Calculated properties

Within transition-state theory on ωB97M-V//r2SCAN+rVV10, the reaction O-H* + MoO2Cl2 → O-MoO2Cl* + HCl at a full inhibitor layer of acetic acid (bound by AcOH + OH* → C2H3O2* + H2O; 3.4 per nm²), less one molecule per cell, on amorphous SiO$_{2}$ film surface with an areal OH density of 4.1/nm² (surface cell area 1.45 nm², p = 10 Pa) (remark: not checked against measurements; an unconfirmed saddle; one patch of a glass that a learned potential made; the separated products may be too high; the slab has a lower form; with estimated vibrations) is found to have a log10 of the site-normalised net rate (s⁻¹) at 250 °C, parallel reactions not considered of -0.2, a log10 of the site-normalised net rate (s⁻¹) at 400 °C, parallel reactions not considered of -0.3 and a log10 of the site-normalised net rate (s⁻¹) at 550 °C, parallel reactions not considered of -0.3.

Within transition-state theory on optB88-vdW//r2SCAN+rVV10, the reaction [C5H14NSi]* + Hf(MeCp)2Me(OMe) → Me* + [C5H14NSi]Hf(MeCp)2(OMe)* (Hf(MeCp)2Me(OMe) = methoxo(methyl)bis(methylcyclopentadienyl)hafnium) at a full inhibitor layer of (dimethylamino)trimethylsilane (bound by SiMe3(NMe2) → SiC5H14N* + ½ H2; 1.9 per nm²) on clean Ru(0001) (surface cell area 1.57 nm², p = 10 Pa) (remark: not checked against measurements; from a constrained structure, not a true saddle; the product can fall back, so it assumes a further step that takes 1 s; with estimated vibrations) is found to have a log10 of the site-normalised net rate (s⁻¹) at 150 °C, parallel reactions not considered of -21.9, a log10 of the site-normalised net rate (s⁻¹) at 250 °C, parallel reactions not considered of -18.6 and a log10 of the site-normalised net rate (s⁻¹) at 350 °C, parallel reactions not considered of -17.2.

The reaction [C5H7O2]* + Hf(NMe2)4 → NMe2* + [C5H7O2]Hf(NMe2)3* (Hf(NMe2)4 = tetrakis(dimethylamido)hafnium) at a full inhibitor layer of acetylacetone (enol) (bound by Hacac + OH* → C5H7O2* + H2O; 3.3 per nm²) on amorphous HfO$_{2}$ film surface with an areal OH density of 6.7/nm² (surface cell area 1.19 nm², p = 10 Pa) was studied in transition-state theory on HSE06-D3(BJ)//r2SCAN+rVV10 (remark: not checked against measurements; a product has no bond to the surface, and might desorb; from a constrained structure, not a true saddle; one patch of a glass that a learned potential made; with estimated vibrations), where its log10 of the site-normalised net rate (s⁻¹) at 150 °C, parallel reactions not considered equals -24.5, its log10 of the site-normalised net rate (s⁻¹) at 250 °C, parallel reactions not considered equals -21.1 and its log10 of the site-normalised net rate (s⁻¹) at 350 °C, parallel reactions not considered equals -18.7.

The reaction O-H* + WCl5 → O-WCl4* + HCl at a full inhibitor layer of acetylacetone (enol) (bound by Hacac + OH* → C5H7O2* + H2O; 3.6 per nm²), less one molecule per cell, on amorphous Al2O3 with 7.2 OH per nm² (1.11 nm² cell, gas at 10 Pa) was studied in transition-state theory on r2SCAN+rVV10 (remark: not checked against measurements; a product has no bond to the surface, and might desorb; a surface atom is drawn up, over an unknown barrier; from a constrained structure, not a true saddle; one patch of a glass that a learned potential made; the slab has a lower form; the top may be a constrained point on the way into the layer; with estimated vibrations), where its log10 of the site-normalised net rate (s⁻¹) at 250 °C, parallel reactions not considered equals 3.2, its log10 of the site-normalised net rate (s⁻¹) at 400 °C, parallel reactions not considered equals 2.3 and its log10 of the site-normalised net rate (s⁻¹) at 550 °C, parallel reactions not considered equals 1.7.

Within transition-state theory on HSE06-D3(BJ)//r2SCAN+rVV10, the reaction NH2* + HexSH → C6H13S* + NH3 (HexSH = hexanethiol) on amorphous Si$_{3}$N$_{4}$, surface groups: 4.3 NH$_{2}$/nm² + 4.3 NH/nm² (surface cell area 1.16 nm², p = 10 Pa) (remark: r2SCAN+rVV10 missed its lab check on sticking probabilities; a higher saddle may lie on the way; its edge-sharing tetrahedra may be unusually reactive; one patch of a glass that a learned potential made; the slab has a lower form) is found to have a log10 of the site-normalised net rate (s⁻¹) at 150 °C, parallel reactions not considered of -3.4, a log10 of the site-normalised net rate (s⁻¹) at 250 °C, parallel reactions not considered of -3.2, a log10 of the site-normalised net rate (s⁻¹) at 350 °C, parallel reactions not considered of -3.1 and a log10 of the site-normalised net rate (s⁻¹) at 450 °C, parallel reactions not considered of -2.9.

Within transition-state theory on optB88-vdW//r2SCAN+rVV10, the reaction [S]* + Ru(tmm)(CO)3 → [S]Ru(tmm)(CO)2* + CO (Ru(tmm)(CO)3 = tricarbonyl(trimethylenemethane)ruthenium) at a full inhibitor layer of butanethiol (bound by BuSH → C4H9* + S* + ½ H2; 2.7 per nm²), less one molecule per cell, on clean W(110) (surface cell area 1.48 nm², p = 10 Pa) (remark: not checked against measurements; a lower path may exist; an upper limit; assumes that the by-product leaves freely; from a constrained structure, not a true saddle; other bonds change too; the final products' energy is unknown; the top may be a constrained point on the way into the layer; with estimated vibrations) is found to have a log10 of the site-normalised net rate (s⁻¹) at 150 °C, parallel reactions not considered of -21.4, a log10 of the site-normalised net rate (s⁻¹) at 250 °C, parallel reactions not considered of -14.7 and a log10 of the site-normalised net rate (s⁻¹) at 350 °C, parallel reactions not considered of -10.2.